Calculated properties

crystal  case  functional  remark  energy with respect to surface-adsorbed H [eV]
subsurface interstitial H under the Cu(100) surface  the most weakly bound atom of an adsorbed layer of 15.4 H atoms/nm² (9 per cell), with the others left on the surface, most stable site up to 2.15 Å deep  rev-vdW-DF2  this method missed its lab check on pure metals; a host atom moved far off its site; metastable, as a structure with another adatom moved lies lower  -0.09
TiSi<sub>2</sub>(131) (C54 structure) with mixed Si/Ti termination and subsurface interstitial H  axes a < b < c, the most weakly bound atom of an adsorbed layer of 9.5 H atoms/nm² (7 per cell), with the others left on the surface, most stable site up to 2.15 Å deep  BEEF-vdW on rescaled rev-vdW-DF2 geometries  the same calculation in rev-vdW-DF2 missed its lab check on pure metals  0.83
atomic hydrogen occupying a subsurface interstice of the stepped Ru(10-15) facet  hydrogen overlayer of 9.9 atoms/nm² (10 per cell), most loosely bound atom at its most stable interstitial site 2.15–4.3 Å deep, others left adsorbed  BEEF-vdW on rescaled rev-vdW-DF2 geometries  the same calculation in rev-vdW-DF2 missed its lab check on pure metals  0.70
subsurface interstitial H under the Rh(100) surface  the most weakly bound atom of an adsorbed layer of 15.5 H atoms/nm² (9 per cell), with the others left on the surface, most stable site 2.15 to 4.3 Å deep  r²SCAN+rVV10 on rescaled rev-vdW-DF2 geometries  the same calculation in rev-vdW-DF2 missed its lab check on pure metals  0.59
subsurface interstitial H under the Mo/Si-terminated tetragonal MoSi<sub>2</sub>(110) surface  hydrogen overlayer of 9.3 atoms/nm² (5 per cell), most loosely bound atom at its most stable interstitial site 2.15–4.3 Å deep, others left adsorbed  RPBE on rescaled rev-vdW-DF2 geometries  the same calculation in rev-vdW-DF2 missed its lab check on pure metals; reference state: metastable, as a structure with two adatoms bonded lies lower  1.26